Compound  Case  Theory  Remark  ⁷¹Ga NMR quadrupolar coupling parameter C_Q [MHz]
a-InGaZnO4 at a low density of 4.75 g/cm³  Ga atom (bonded to 3 O; to 4 O without the defect; 1.74 Å from the defect) at an O vacancy (charge 0; the missing O was bonded to 2 In and 1 Ga; nearest metals In at 1.7 Å, Ga at 1.7 Å, In at 1.8 Å, Zn at 3.4 Å and In at 3.8 Å)  LAK on r²SCAN geometries  such values missed their lab check; a learned potential made the glass  20.6
glassy Ga2O3  Ga atom (bonded to 4 O at 1.86 to 1.90 Å) (the lower in coupling of 2 such), defect-free, melt-quenched sample 3  LAK on r²SCAN geometries  such values missed their lab check; a learned potential made the glass; the sign means little, as η is near 1  -16.9